Simulation summary

BaCo2B2 (I4/mmm), neutral C interstitial, 25-atom cell, from the pure elements | PET-OMat-S (machine-learned potential) | E_f: 0.93 eV
Sr2Ag2In (C2/c, No. 15) | HSE12s | mean density of states in a window of roughly ±0.2 eV centred on EF: 0.547 states/eV per atom
Ba2Pd6AlB (C2/m, No. 12), neutral aluminum-on-palladium antisite defect, 30-atom cell | DFT-PBEsol | mean density of states in a window of roughly ±0.4 eV centred on EF: 0.414 states/eV per atom
(110)-oriented VPd3Cu2 surface (P4/mmm, No. 123), 11.6 Å film | r2SCAN+SOC | work function φ: 4.75 eV
CrRh8 (I4/mmm), neutral Rh vacancy (next to 2 Cr and 10 Rh), 27-atom cell, Rh-rich | PET-OMat-S (machine-learned potential) (remark: doubtful: the cells may differ in a second way, such as a distortion that only some of them made, so their differences needn't come from the stated change) | E_f: 2.11 eV
Ta2NbB6 (P-31m), Pb substituting for Ta, 1 in 6 | DFT-PBEsol | mean density of states in a window of roughly ±0.4 eV centred on EF: 0.333 states/eV per atom
Cs2HfBrCl4I (I4mm, No. 107) | DFT-r2SCAN | harmonic average of the effective mass of holes over crystal directions: 1.088 m_e | G_VRH: 6.32 GPa | Young's modulus E in the Hill approximation: 15.99 GPa | elastic tensor component C11: 21.41 GPa | elastic tensor component C12: 5.96 GPa | elastic tensor component C13: 8.25 GPa
GaBP2 (P3m1, No. 156), neutral boron-on-gallium antisite defect (site 1 of 2), 32-atom cell | PBE0 | theoretical largest energy gap near the Fermi level: 1.828 eV | theoretical occupied-unoccupied gap: 1.828 eV
TaNb4Se2S2 (C2/m), (001) surface, 6.9 Å film | DFT-HSE06 | mean density of states in a window of roughly ±0.2 eV centred on EF: 0.479 states/eV per atom
Sc6WSb2 (P-62m, No. 189) | DFT-PBEsol | V/N: 22.2 A^3/atom
1T-ZrTe2 (P-3m1), Au substituting for Zr, 1 in 9 | r2SCAN+rVV10 | ΔE_sub: 4.13 eV
ZrTaSe4 (P-3m1, No. 164), bromine dopant on a selenium site (next to 3 Ta), 1 in 16 | r2SCAN+SOC (remark: doubtful: it includes the strain energy of another functional's geometry) | ΔE_sub: -0.64 eV
Ge3Sb2Se3Te3 (P1, No. 1), neutral interstitial oxygen, 33-atom cell | DFT-PBEsol | mean density of states in a window of roughly ±0.4 eV centred on EF: 0.280 states/eV per atom
Ge11SiC4 (Pm), B substituting for C (site 1 of 4), 1 in 8 | SevenNet-l3i5 (machine-learned potential) (remark: doubtful: it relaxed to a cell whose proportions differ from the given one's by over 8%) | ΔE_sub: -0.54 eV
TaMn2Cr3 (Amm2, No. 38) | DFT-PBEsol | ΔHf: 0.01 eV atom⁻¹
(001)-oriented Pt4Ag surface (C2/m, No. 12), 6.0 Å film | DFT-r2SCAN | work function φ: 6.02 eV
(11-20)-oriented CsBiSTe surface (R3m, No. 160), 10.9 Å film | r2SCAN+D4 | theoretical minimum direct band gap: 1.550 eV
Sr2Pd4ZnSi3 (P-4m2, No. 115) | SevenNet-l3i5 (machine-learned potential) | bulk modulus B: 89 GPa
Ti3PtC2 (P6_3/mmc, No. 194), silicon dopant on a carbon site, 1 in 16 | DFT-PBEsol | ΔE_sub: 3.58 eV
infinite-layer BaCuO2, fluorine dopant on an oxygen site, 1 in 16 | DFT-r2SCAN (remark: doubtful) | ΔE_sub: -2.07 eV
Cr2NiB2 (P4/mbm, No. 127), neutral chromium-on-nickel antisite defect, 40-atom cell, from the pure elements | DFT-r2SCAN | E_f: -0.17 eV
Cs2NiH4 (I4/mmm, No. 139) | DFT-PBEsol | harmonic average of the effective mass of holes over crystal directions: 7.327 m_e | G_VRH: 5.42 GPa | Young's modulus E in the Hill approximation: 14.33 GPa | elastic tensor component C11: 16.98 GPa | elastic tensor component C12: 10.72 GPa
Pd3In7 (Im-3m) | DFT-r2SCAN | mean density of states in a window of roughly ±0.4 eV centred on EF: 0.219 states/eV per atom
ordered Sc0.2In0.8N (Cm, No. 8) | r2SCAN+D3(BJ)-ATM | ΔHf: -0.47 eV atom⁻¹
Y3Sc2 (C2/c, No. 15) | DFT-PBEsol | bulk modulus B: 47 GPa
K2CaSnO4 (P2/m), S substituting for O (next to 1 Ca and 2 Sn), 1 in 16 | r2SCANh | theoretical largest energy gap near the Fermi level: 3.401 eV | theoretical occupied-unoccupied gap: 3.401 eV
Y4GeBi2Te (P2/m, No. 10), neutral bismuth-on-tellurium antisite defect, 32-atom cell | DFT-HSE06 | mean density of states in a window of roughly ±0.4 eV centred on EF: 0.160 states/eV per atom
ilmenite-type ZnGeO3 (R-3), (10-11) surface, 16.5 Å film | DFT-HSE06 | surface energy σ: 1.40 J/m^2
ordered YSe0.75S0.25 (Pm-3m, No. 221), neutral sulfur-on-selenium antisite defect, 32-atom cell, from the pure elements | PET-OMAD-S (machine-learned potential) | E_f: -0.61 eV
TiTaIr2Co4 (P4mm, No. 99), ruthenium dopant on an iridium site, 1 in 8 | DFT-r2SCAN | ΔE_sub: 0.73 eV
LaGaGe (P3m1, No. 156), neutral germanium vacancy defect, 24-atom cell, from the pure elements | DFT-PBEsol | E_f: 1.68 eV
TiCo2NiSi2 (P2_1/m, No. 11) | AM05 | mean density of states in a window of roughly ±0.4 eV centred on EF: 0.679 states/eV per atom